Computed values

ZrHfCGe in #187, neutral C monovacancy (V_C), 32-atom cell | DFT-LDA | mean density of states in a window of roughly ±0.4 eV centred on E_F: 0.448 states/eV per atom
Pt2RhSc in #123, Hf at the Sc position (Hf_Sc), 1 in 8 | PBEsol+SOC | mean density of states in a window of roughly ±0.4 eV centred on E_F: 0.783 states/eV per atom
Al4Ag4Cu in #139 | DFT (r2SCAN) | mean density of states in a window of roughly ±0.4 eV centred on E_F: 0.270 states/eV per atom | mixing energy relative to Cu5Al4 and Ag5Al4 in the I4/mmm structure: 40.79 meV/atom
Ir7Sc4Ge6 in #229, Ag at the Ir position (Ag_Ir) (6-fold site), 7.14% Ag | M06-SX | mean density of states in a window of roughly ±0.4 eV centred on E_F: 0.255 states/eV per atom
Mg6Sn5Bi in C2/m, Ge substituting for Sn (site 3 of 3), 1 in 10 | optB86b-vdW | mean density of states in a window of roughly ±0.4 eV centred on E_F: 0.416 states/eV per atom
NiCo3Fe4B4 in #38, Mo at the Fe position (Mo_Fe) (site 2 of 3), 1 in 12 | DFT (PBEsol) | mean density of states in a window of roughly ±0.4 eV centred on E_F: 0.929 states/eV per atom | spin polarization near the Fermi level: -26.97 % | net spin magnetic moment per cell: 23.93 μB | largest atomic spin magnetic moment: 1.704 μB
Al2Ti6P in #189 | mBEEF | mean density of states in a window of roughly ±0.4 eV centred on E_F: 0.849 states/eV per atom
Ba4Mg2RhCu in P-6m2, neutral Rh-on-Mg antisite (next to 3 Rh), 32-atom cell | WC | mean density of states in a window of roughly ±0.4 eV centred on E_F: 0.739 states/eV per atom
OsOBr2 in #71 | rev-vdW-DF2 | mean density of states in a window of roughly ±0.4 eV centred on E_F: 0.290 states/eV per atom
PdRh2MgB in #123, neutral B-on-Pd antisite (B_Pd), 30-atom cell | OFR2 | mean density of states in a window of roughly ±0.4 eV centred on E_F: 0.636 states/eV per atom
FeTa4P in #124, neutral P-on-Fe antisite (P_Fe), 24-atom cell | DFT (PBEsol) | mean density of states in a window of roughly ±0.4 eV centred on E_F: 0.754 states/eV per atom
Sc8PdCu2 in C2/m | r2SCAN+D3(BJ)-ATM | mean density of states in a window of roughly ±0.4 eV centred on E_F: 0.840 states/eV per atom
Ru4Zr5Hf in #123 | TPSS | mean density of states in a window of roughly ±0.4 eV centred on E_F: 0.598 states/eV per atom
Al3Pt4MgCa2 in #115, Zn at the Mg position (Zn_Mg), 1 in 4 | AM05 | mean density of states in a window of roughly ±0.4 eV centred on E_F: 0.442 states/eV per atom
Ni3PdMn in #5 | DFT (PBEsol) | mean density of states in a window of roughly ±0.4 eV centred on E_F: 1.247 states/eV per atom | spin polarization near the Fermi level: -31.50 % | largest atomic spin magnetic moment: 3.396 μB
Cu4Ca2Si3P in #99, neutral Cu-on-Si antisite (Cu_Si) (site 3 of 3), 40-atom cell | r2SCAN+D4 | mean density of states in a window of roughly ±0.4 eV centred on E_F: 0.262 states/eV per atom
TiZrN2 in #99, Sn at the Ti position (Sn_Ti) (site 2 of 4), 25% Sn | OFR2 | mean density of states in a window of roughly ±0.4 eV centred on E_F: 0.389 states/eV per atom
BiIn6Cu in #123 | DFT (PBEsol) | mean density of states in a window of roughly ±0.4 eV centred on E_F: 0.420 states/eV per atom
Ni5Co3 in #65, Au at the Ni position (Au_Ni) (site 3 of 3), 1 in 20 | SOGGA | mean density of states in a window of roughly ±0.4 eV centred on E_F: 1.258 states/eV per atom | spin polarization near the Fermi level: -71.68 % | net spin magnetic moment per cell: 32.58 μB | largest atomic spin magnetic moment: 1.701 μB
SnAu6Ag2 in #44 | hybrid DFT (HSE06) | mean density of states in a window of roughly ±0.4 eV centred on E_F: 0.244 states/eV per atom | mixing energy relative to Au8Sn and Ag8Sn in the I4/mmm structure: -31.15 meV/atom
BiCa2As in #123, neutral Bi-on-As antisite (Bi_As), 32-atom cell | DFT (r2SCAN) | mean density of states in a window of roughly ±0.4 eV centred on E_F: 0.344 states/eV per atom
Al3Ni2Ta in #123 | optB88-vdW | mean density of states in a window of roughly ±0.4 eV centred on E_F: 0.402 states/eV per atom
Cu2Al3 in P-3m1 | SOGGA11 | mean density of states in a window of roughly ±0.4 eV centred on E_F: 0.309 states/eV per atom
W2IrCo in P4/mmm, Cu substituting for Co, 1 in 8 | optB86b-vdW | mean density of states in a window of roughly ±0.4 eV centred on E_F: 0.594 states/eV per atom
D022 TiAl3 in I4/mmm, Mn substituting for Ti, 1 in 9 | MS1 | mean density of states in a window of roughly ±0.4 eV centred on E_F: 0.435 states/eV per atom | spin polarization near the Fermi level: 0.43 % | largest atomic spin magnetic moment: 2.849 μB
VCo3 in Pm-3m, As substituting for Co, 1 in 24 | r2SCAN+rVV10 | mean density of states in a window of roughly ±0.4 eV centred on E_F: 0.753 states/eV per atom
Al2IrO6 in #136, neutral O monovacancy (V_O) (site 2 of 2), 36-atom cell | DFT (PBEsol) | mean density of states in a window of roughly ±0.4 eV centred on E_F: 0.463 states/eV per atom
Co2IrTi3 in #123, neutral C at an interstitial site (C_i), 24-atom cell | DFT (r2SCAN) | mean density of states in a window of roughly ±0.4 eV centred on E_F: 0.653 states/eV per atom | spin polarization near the Fermi level: 26.04 % | largest atomic spin magnetic moment: 1.393 μB
TiRh4Al3 in P4/mmm, neutral Al vacancy (site 3 of 3), 32-atom cell | hybrid DFT (HSE06) | mean density of states in a window of roughly ±0.4 eV centred on E_F: 0.238 states/eV per atom
YScSe2 in P-3m1, neutral Se vacancy, 36-atom cell | TM | mean density of states in a window of roughly ±0.4 eV centred on E_F: 0.683 states/eV per atom
Nb3Ir in Pm-3n, As substituting for Ir, 1 in 8 | r2SCAN-L | mean density of states in a window of roughly ±0.4 eV centred on E_F: 0.763 states/eV per atom
MnCuIn2S4 in #121 | DFT (r2SCAN) | mean density of states in a window of roughly ±0.4 eV centred on E_F: 0.345 states/eV per atom | spin polarization near the Fermi level: -42.66 % | largest atomic spin magnetic moment: 4.206 μB